Simulation summary

cubic cobalt disilicide [Fm-3m], Cu dissolved, element-rich limits at μ$_i$ = μ$_i$(pure element) or where a vacancy formation energy reaches zero, other compounds neglected; RPBE on r2SCAN geometries (remark: the same calculation in r2SCAN missed its lab check; this route is in doubt); activation energy for Co-vacancy-mediated diffusion at equilibrium under Co-rich conditions, referenced to the most stable site: 5.03 eV; equilibrium activation energy for diffusion by the Si vacancy mechanism, relative to its most stable site (Co-rich limit): 2.66 eV; equilibrium activation energy for diffusion by the Co vacancy mechanism, relative to its most stable site (Si-rich limit): 3.26 eV; activation energy for Si-vacancy-mediated diffusion at equilibrium under Si-rich conditions, referenced to the most stable site: 4.60 eV